DFT results

According to PBEsol, the tin germanide SnGe (space group P$\bar{3}$m1) (at a pressure of 1 GPa) has a ρλ figure of merit for basal-plane transport of 32.33 10⁻¹⁶ Ω m² and a (ρλ)_c of 61.48 10⁻¹⁶ Ω m².
According to PBEsol, intermetallic YAu$_{2}$ (space group I4/mmm) has a ρλ figure of merit for basal-plane transport of 16.45 10⁻¹⁶ Ω m² and a (ρλ)_c of 13.87 10⁻¹⁶ Ω m².
According to PBEsol, intermetallic PdCd (space group P4/mmm) has a ρλ figure of merit for basal-plane transport of 14.66 10⁻¹⁶ Ω m² and a (ρλ)_c of 8.188 10⁻¹⁶ Ω m².
According to PBEsol, intermetallic KSr$_{4}$ (space group R$\bar{3}$m) has a ρλ figure of merit for basal-plane transport of 27.44 10⁻¹⁶ Ω m², a (ρλ)_c of 33.00 10⁻¹⁶ Ω m², a Poisson's ratio (Hill) of 0.299, a polycrystalline longitudinal sound velocity of 2.661 km s⁻¹, a speed of sound (shear waves, polycrystal) of 1.425 km s⁻¹ and a Θ$_{D}$ (elastic) of 125.0 K.
At the SG4 level, Sc$_{2}$GeTe (space group R3m) shows a ρλ figure of merit for basal-plane transport of 36.80 10⁻¹⁶ Ω m², a (ρλ)_c of 30.20 10⁻¹⁶ Ω m² and a structural energy difference relative to the P63/mmc form of 84.10 meV atom⁻¹.
According to PBEsol, intermetallic SrCa$_{2}$LaRu (space group P4/mmm) has a ρλ figure of merit for basal-plane transport of 23.50 10⁻¹⁶ Ω m², a (ρλ)_c of 23.08 10⁻¹⁶ Ω m², a Poisson's ratio (Hill) of 0.276, a polycrystalline longitudinal sound velocity of 3.799 km s⁻¹, a speed of sound (shear waves, polycrystal) of 2.115 km s⁻¹ and a Θ$_{D}$ (elastic) of 215.3 K.
According to r2SCAN, the cadmium scandium oxide CdSc$_{2}$O (space group R3m) (keeping the MgSc$_{2}$O lattice) has a ρλ figure of merit for basal-plane transport of 13.37 10⁻¹⁶ Ω m² and a (ρλ)_c of 43.65 10⁻¹⁶ Ω m².
According to PBEsol, intermetallic VNb$_{2}$ (space group I4/mmm) has a ρλ figure of merit for basal-plane transport of 4.148 10⁻¹⁶ Ω m² and a (ρλ)_c of 5.821 10⁻¹⁶ Ω m².
At the PBEsol level, LaAuZn2Sn (space group I4mm) shows a ρλ figure of merit for basal-plane transport of 14.95 10⁻¹⁶ Ω m², a (ρλ)_c of 15.75 10⁻¹⁶ Ω m², a Poisson's ratio (Hill) of 0.346, a polycrystalline longitudinal sound velocity of 3.686 km s⁻¹, a speed of sound (shear waves, polycrystal) of 1.789 km s⁻¹ and a Θ$_{D}$ (elastic) of 215.4 K.
At the r2SCAN level, intermetallic ZrTa (space group P4/nmm) shows a ρλ figure of merit for basal-plane transport of 6.168 10⁻¹⁶ Ω m² and a (ρλ)_c of 12.43 10⁻¹⁶ Ω m².
At the PBEsol level, the lanthanum ruthenium silver carbide La$_{2}$RuAgC (space group P4/mmm) shows a ρλ figure of merit for basal-plane transport of 19.01 10⁻¹⁶ Ω m², a (ρλ)_c of 10.60 10⁻¹⁶ Ω m², a Poisson's ratio (Hill) of 0.327, a polycrystalline longitudinal sound velocity of 4.437 km s⁻¹, a speed of sound (shear waves, polycrystal) of 2.250 km s⁻¹ and a Θ$_{D}$ (elastic) of 269.8 K.
At the PBEsol level, intermetallic Nb$_{3}$Cu$_{2}$Al (space group P4/mmm) shows a ρλ figure of merit for basal-plane transport of 7.237 10⁻¹⁶ Ω m², a (ρλ)_c of 38.22 10⁻¹⁶ Ω m², a Poisson's ratio (Hill) of 0.323, a polycrystalline longitudinal sound velocity of 5.766 km s⁻¹, a speed of sound (shear waves, polycrystal) of 2.947 km s⁻¹ and a Θ$_{D}$ (elastic) of 397.7 K.
At the r2SCAN level, the magnesium silicide MgSi$_{2}$ (space group R$\bar{3}$m) (keeping the MgGe$_{2}$ lattice) shows a ρλ figure of merit for basal-plane transport of 26.08 10⁻¹⁶ Ω m² and a (ρλ)_c of 14.25 10⁻¹⁶ Ω m².
At the PBEsol level, intermetallic Nb$_{2}$CuSn (space group P4/mmm) shows a ρλ figure of merit for basal-plane transport of 12.34 10⁻¹⁶ Ω m², a (ρλ)_c of 13.11 10⁻¹⁶ Ω m² and a Poisson's ratio (Hill) of 0.386.
At the r2SCAN level, intermetallic AgPdGa (space group P$\bar{6}$m2) (keeping the MgPdGa lattice) shows a ρλ figure of merit for basal-plane transport of 8.619 10⁻¹⁶ Ω m² and a (ρλ)_c of 11.73 10⁻¹⁶ Ω m².
At the r2SCAN level, IrPd (space group R-3m) shows a ρλ figure of merit for basal-plane transport of 4.845 10⁻¹⁶ Ω m² and a (ρλ)_c of 4.446 10⁻¹⁶ Ω m².
According to PBEsol, intermetallic HfZr$_{4}$Zn (space group P4/mmm) has a ρλ figure of merit for basal-plane transport of 9.030 10⁻¹⁶ Ω m², a (ρλ)_c of 21.94 10⁻¹⁶ Ω m², a Poisson's ratio (Hill) of 0.355, a polycrystalline longitudinal sound velocity of 4.239 km s⁻¹, a speed of sound (shear waves, polycrystal) of 2.008 km s⁻¹ and a Θ$_{D}$ (elastic) of 244.9 K.
According to optPBE-vdW, intermetallic AgCu (space group R$\bar{3}$m) has a ρλ figure of merit for basal-plane transport of 7.881 10⁻¹⁶ Ω m² and a (ρλ)_c of 8.156 10⁻¹⁶ Ω m².
According to PBEsol, BCa₂Cu (space group R3m) has a ρλ figure of merit for basal-plane transport of 15.15 10⁻¹⁶ Ω m² and a Poisson's ratio (Hill) of 0.326.
According to N12, intermetallic Ti$_{2}$WPd (space group P4/mmm) has a ρλ figure of merit for basal-plane transport of 9.481 10⁻¹⁶ Ω m² and a (ρλ)_c of 18.41 10⁻¹⁶ Ω m².
According to PBEsol, intermetallic Hf$_{2}$NbAl (space group P4/mmm) (keeping the Hf$_{2}$ZrAl lattice) has a ρλ figure of merit for basal-plane transport of 12.93 10⁻¹⁶ Ω m² and a (ρλ)_c of 8.873 10⁻¹⁶ Ω m².
According to r2SCAN, Mg2GaSn (space group I4/mmm) has a ρλ figure of merit for basal-plane transport of 7.039 10⁻¹⁶ Ω m² and a (ρλ)_c of 9.775 10⁻¹⁶ Ω m².
At the r2SCAN level, intermetallic LaNiCu$_{2}$ (space group R3m) shows a ρλ figure of merit for basal-plane transport of 14.18 10⁻¹⁶ Ω m² and a (ρλ)_c of 27.67 10⁻¹⁶ Ω m².
At the r2SCAN level, the yttrium silver carbide Y$_{2}$AgC (space group R$\bar{3}$m) shows a ρλ figure of merit for basal-plane transport of 11.97 10⁻¹⁶ Ω m² and a (ρλ)_c of 18.97 10⁻¹⁶ Ω m².
At the vdW-DF2 level, intermetallic NiCu (space group P$\bar{6}$m2) shows a ρλ figure of merit for basal-plane transport of 6.168 10⁻¹⁶ Ω m² and a (ρλ)_c of 11.45 10⁻¹⁶ Ω m².
At the optPBE-vdW level, intermetallic YRh (space group P6$_{3}$/mmc) shows a ρλ figure of merit for basal-plane transport of 19.67 10⁻¹⁶ Ω m² and a (ρλ)_c of 18.67 10⁻¹⁶ Ω m².
At the r2SCAN level, the strontium platinum arsenide SrPtAs (space group P$\bar{6}$m2) shows a ρλ figure of merit for basal-plane transport of 11.52 10⁻¹⁶ Ω m² and a (ρλ)_c of 42.86 10⁻¹⁶ Ω m².
At the r²SCAN+rVV10 level, NiSi2 (space group Fm-3m) (+3.6% biaxial strain in the (111) plane) shows a ρλ figure of merit for basal-plane transport of 11.83 10⁻¹⁶ Ω m², a (ρλ)_c of 15.38 10⁻¹⁶ Ω m², a strain-induced change in total energy of 30.83 meV atom⁻¹ and a ⟨σ$_{∥}$⟩ (tension positive) of 9.982 GPa.
At the PBEsol level, ScRu2P2 (space group I4/mmm) shows a ρλ figure of merit for basal-plane transport of 17.62 10⁻¹⁶ Ω m², a (ρλ)_c of 11.31 10⁻¹⁶ Ω m², a Poisson's ratio (Hill) of 0.290, a polycrystalline longitudinal sound velocity of 6.867 km s⁻¹, a speed of sound (shear waves, polycrystal) of 3.732 km s⁻¹ and a Θ$_{D}$ (elastic) of 508.7 K.
According to PBEsol, intermetallic TaIr$_{3}$Al$_{2}$ (space group P4/mmm) has a ρλ figure of merit for basal-plane transport of 11.20 10⁻¹⁶ Ω m², a (ρλ)_c of 13.34 10⁻¹⁶ Ω m², a Poisson's ratio (Hill) of 0.271, a polycrystalline longitudinal sound velocity of 5.368 km s⁻¹, a speed of sound (shear waves, polycrystal) of 3.008 km s⁻¹ and a Θ$_{D}$ (elastic) of 412.8 K.
At the PBEsol level, LaSc2Mg3 (space group P4/mmm) shows a ρλ figure of merit for basal-plane transport of 17.00 10⁻¹⁶ Ω m², a (ρλ)_c of 28.55 10⁻¹⁶ Ω m², a Poisson's ratio (Hill) of 0.267, a polycrystalline longitudinal sound velocity of 4.801 km s⁻¹, a speed of sound (shear waves, polycrystal) of 2.709 km s⁻¹ and a Θ$_{D}$ (elastic) of 307.4 K.
At the PBEsol level, Hf3PtZn2 (space group P-3m1) shows a ρλ figure of merit for basal-plane transport of 12.70 10⁻¹⁶ Ω m², a (ρλ)_c of 13.42 10⁻¹⁶ Ω m², a Poisson's ratio (Hill) of 0.416, a polycrystalline longitudinal sound velocity of 3.649 km s⁻¹, a speed of sound (shear waves, polycrystal) of 1.382 km s⁻¹ and a Θ$_{D}$ (elastic) of 179.6 K.